Computed values

We ran LDA on Ga2Al3P4As in R3m and found that its conduction-band effective mass is 0.33 m_0.

We ran r2SCAN on Cs2LiSbI6 in Fm-3m, no. 225 (under biaxial strain of +1.5% in the (001) plane, other dimensions fixed) and found that its conduction-band effective mass is 0.37 m_0.

When GaAlSe3 in Cm, no. 8 is calculated with PBE, the conduction-band effective mass is 0.19 m_0.

We ran SCAN on Al2NP in P-6m2, no. 187 and found that its conduction-band effective mass is 0.15 m_0.

When Cs6OCl4 in R-3c (+2% uniaxial strain along [0001], other dimensions held) is calculated with PBEsol, the conduction-band effective mass is 0.39 m_0.

When Bi3AsSeTe5 in Cm is calculated with r2SCAN, the conduction-band effective mass is 0.15 m_0.

When an ultrathin sheet of MgI2 (magnesium iodide) is calculated with PBE, the conduction-band effective mass is 0.41 m_0.

We ran r2SCAN on In3Ga2AlP6 in Cm (+2% uniaxial strain along [100]) and found that its conduction-band effective mass is 0.12 m_0.

When YLaAl2O6 in R3, no. 146 is calculated with LAK, the conduction-band effective mass is 0.82 m_0.

We ran r2SCAN on NaH2N in I-4, no. 82 and found that its conduction-band effective mass is 0.49 m_0.

We ran PBEsol on InAl3P2As2 in Pmm2, no. 25 ((010) in-plane biaxial strain of -1.5%) and found that its conduction-band effective mass is 0.29 m_0.

When cubic perovskite lead titanate is calculated with r2SCAN (remark: doubtful), the conduction-band effective mass is 0.72 m_0.

We ran PBEsol on NaO in Immm (-3.6% biaxial strain in the (010) plane) and found that its conduction-band effective mass is 0.75 m_0.

We ran PBE on Mg2SSe in P4/mmm, no. 123 (+0.75% uniaxial deformation along [110]) and found that its conduction-band effective mass is 0.31 m_0.

When Mg4As2O9 in P-3, no. 147 is calculated with PBE, the conduction-band effective mass is 0.36 m_0.

When GeSn2N4 in Pm, no. 6 is calculated with PBE (remark: doubtful: the gap is so narrow that the bands may be inverted), the conduction-band effective mass is 0.12 m_0.